alpha-quartz silica, substitutional S on the O site paired with an O self-interstitial, charge +1, spin 1/2, about C1 symmetry, nucleus: O with 2 Si at 1.61 to 1.62 Å, 3.2 Å from the atom with the most spin
functional: r²SCAN on HSE06 geometries
nuclear quadrupole coupling constant of ¹⁷O: -5.08 MHz
N↑ − N↓ in the atom's Voronoi cell: 0.017 electrons

magnesium oxide (space group Fm-3m), substitutional N on the O site paired with substitutional N on the O site, charge -1, spin 1/2, about D2h symmetry, nucleus: O with 6 Mg at 2.10 to 2.13 Å, 3.01 Å from the atom with the most spin, mean of 2 alike
functional: r²SCAN on HSE06 geometries
nuclear quadrupole coupling constant of ¹⁷O: -0.24 MHz
N↑ − N↓ in the atom's Voronoi cell: 0.021 electrons

monoclinic hafnium oxide (space group P2_1/c), substitutional Al on the Hf site paired with an interstitial Cu atom, charge +3, spin 1/2, about C1 symmetry, nucleus: O with 3 Hf at 2.14 to 2.20 Å, with the most spin
functional: r²SCAN on HSE06 geometries
nuclear quadrupole coupling constant of ¹⁷O: -10.4 MHz
N↑ − N↓ in the atom's Voronoi cell: 0.655 electrons

β-gallium oxide (space group C2/m), substitutional Li on the Ga site paired with the O vacancy, charge -1, spin 1/2, on the O site with 3 Ga at a mean 1.91 Å and the Ga site with 6 O at a mean 2.00 Å, about C1 symmetry, nucleus: O with 4 Ga at 1.90 to 2.06 Å, 1.9 Å from the atom with the most spin
functional: r²SCAN on HSE06 geometries
remark: this charge is never the stable one
nuclear quadrupole coupling constant of ¹⁷O: -2.10 MHz
N↑ − N↓ in the atom's Voronoi cell: 0.049 electrons

θ-Al2O3 (space group C2/m), Si on Al's site next to a vacancy of O, charge 0, spin 1/2, on the Al site with 4 O at a mean 1.77 Å and the O site with 3 Al at a mean 1.79 Å, about C1 symmetry, nucleus: O with 1 Si at 1.70 Å and 2 Al at 1.88 to 1.94 Å, 4.27 Å from the atom with the most spin
functional: r²SCAN on HSE06 geometries
remark: the sign means little, as η is near 1
nuclear quadrupole coupling constant of ¹⁷O: -3.19 MHz

HZO (space group Pc), substitutional C on the O site paired with substitutional F on the O site, polar orthorhombic phase, Hf and Zr in alternate (001) planes, charge 0, spin 1/2, on the O site with 1 Hf and 2 Zr at a mean 2.11 Å and the O site with 2 Hf and 2 Zr at a mean 2.19 Å, about C1 symmetry, nucleus: O with 2 Hf at 2.12 to 2.23 Å and 2 Zr at 2.15 to 2.27 Å, 2.55 Å from the atom with the most spin
functional: r²SCAN on HSE06 geometries
remark: this charge is never the stable one
nuclear quadrupole coupling constant of ¹⁷O: -1.15 MHz
N↑ − N↓ in the atom's Voronoi cell: 0.057 electrons

monoclinic zirconia, substitutional Os on the Zr site, charge +1, spin 3/2, about C1 symmetry, nucleus: O with 1 Os at 2.03 Å and 3 Zr at 2.19 to 2.35 Å, 2.03 Å from the atom with the most spin
functional: r²SCAN on HSE06 geometries
nuclear quadrupole coupling constant of ¹⁷O: -3.28 MHz
N↑ − N↓ in the atom's Voronoi cell: 0.104 electrons

zircon-type hafnium silicate, substitutional Mn on the Hf site, charge -2, spin 5/2, about D2d symmetry, nucleus: O with 1 Si at 1.60 Å, 1 Hf at 2.15 Å and 1 Mn at 2.17 Å, 2.17 Å from the atom with the most spin, mean of 4 alike
functional: r²SCAN on HSE06 geometries
nuclear quadrupole coupling constant of ¹⁷O: -2.55 MHz
N↑ − N↓ in the atom's Voronoi cell: 0.041 electrons

hexagonal germanium dioxide, substitutional Hf on the Ge site paired with the O vacancy, charge +1, spin 1/2, about C1 symmetry, nucleus: O with 2 Ge at 1.74 to 1.78 Å, 1.78 Å from the atom with the most spin
functional: r²SCAN on HSE06 geometries
remark: this charge is never the stable one
nuclear quadrupole coupling constant of ¹⁷O: -6.55 MHz
N↑ − N↓ in the atom's Voronoi cell: 0.126 electrons